monoclinic Sr$_{2}$SnO$_{2}$SeS (space group Cm) / DFT-PBEsol / hole effective mass (harmonic mean over directions): 0.985 m_e / polycrystalline shear modulus in the Voigt-Reuss-Hill approximation: 28.63 GPa / Young's modulus (Voigt–Reuss–Hill average): 73.98 GPa / maximum zone-centre phonon frequency ω$_{max}$ of the modelled cell: 573.9 cm⁻¹ / mixing enthalpy with respect to C2/m Sr$_{2}$SnO$_{2}$S$_{2}$ and C2/m Sr$_{2}$SnO$_{2}$Se$_{2}$: 3.933 meV per atom / Poisson's ratio (Voigt–Reuss–Hill average): 0.292
cubic LiZrIrSn (space group F-43m) / vdW-DF-cx / hole effective mass (harmonic mean over directions): 0.670 m_e
monoclinic Ba$_{2}$CuAgCd$_{2}$S$_{5}$ (space group Cm) / DFT-r2SCAN / hole effective mass (harmonic mean over directions): 0.937 m_e / maximum zone-centre phonon frequency ω$_{max}$ of the modelled cell: 304.3 cm⁻¹ / mixing enthalpy with respect to C2/m Ba$_{2}$Cu$_{2}$Cd$_{2}$S$_{5}$ and C2/m Ba$_{2}$Ag$_{2}$Cd$_{2}$S$_{5}$: 1.441 meV per atom
trigonal Cd$_{2}$HgZnS$_{4}$ (space group P3m1) / AM05 / hole effective mass (harmonic mean over directions): 0.296 m_e / polycrystalline shear modulus in the Voigt-Reuss-Hill approximation: 18.99 GPa / Young's modulus (Voigt–Reuss–Hill average): 51.47 GPa / single-crystal elastic constant C11: 83.37 GPa / single-crystal elastic constant C12: 47.50 GPa